Simulation summary

Th2S2SeH2, point defect Te_Se in a sheet, substituted fraction x = 1/4
functional: r2SCAN
VBM depth below vacuum: 7.41 eV